Crystal	Method	Remark	Calculated optical band gap (Tauc) [eV]	Refractive index (633 nm)
non-crystalline 72.4Ta2O5·27.6ZrO2	r²SCAN with HSE06's shift	a learned potential made the glass	4.67	2.122
non-crystalline Si0.87Mg0.13O0.877N0.662	r²SCAN with HSE06's shift	a learned potential made the glass	5.30	1.751